## Ir<sub>4</sub>CuGa<sub>3</sub>(100) surface (space group I4/mmm), 4.2 Å film
DFT-r2SCAN results
density of states within about 0.2 eV of the Fermi energy: 0.935 states/eV per atom

## La6GaSn2 (space group P-62m), (10-10) surface, 21.2 Å film
DFT-r2SCAN results
density of states within about 0.2 eV of the Fermi energy: 1.221 states/eV per atom